compound, case, theory, remark, barrier height ΔE‡ referenced to the adsorbed reactant state [eV], E_TS relative to the separated reactants [eV], reverse barrier from the adsorbed products [eV], "overall barrier height including desorption, max(E_j − E_i) over all states i and later states j [eV]"
low-cristobalite SiO2(101) carrying 4.9 single (Q³) SiOH groups per 100 Å², "reaction O-InMe2* + NH2 → O-InMe(CH2)* + NH3 (hydrogen abstraction by a radical; following O-H* + InMe3 → O-InMe2* + CH4; the grafted In is bonded to one O and one OH of the surface), in-plane supercell area of 1.63 nm²", rev-vdW-DF2//r²SCAN+rVV10, not checked against measurements; depends by tenths of an eV on whether the radical is hydrogen-bonded; depends on whether the radical takes a hydrogen bond, 0.23, 0.02, 0.48, 0.23